Simulation summary

At the GGA-PBEsol level, monoclinic ZrTa2Nb2 (space group C2/m) shows a mean atomic volume of 18 Å3/atom.

At the PET-OMat-S (machine-learned potential) level, ZrPtPb (space group F-43m) shows a mean atomic volume of 23 Å3/atom.